First-principles data

(100) Hf5N5Ti surface in C2/m, monoclinic, film 14.1 angstroms in thickness by DFT (PBEsol) → surface energy 3.15 J m-2
(111) NNi6Zn2 surface in Fm-3m, cubic, film 8.3 angstroms in thickness by DFT (r2SCAN) → surface energy 1.91 J m-2